First-principles data

## GeNO2 [#6], As_{Ge} center (site 2 of 2), substituted fraction x = 1/8
HSE06+D3(BJ) results
computed widest DOS gap near the Fermi level EF: 2.394 eV
computed highest occupied to lowest unoccupied eigenvalue gap: 1.665 eV
net magnetic moment of the simulation cell (spin only): 1 μB
highest spin moment of any atom: 0.217 μB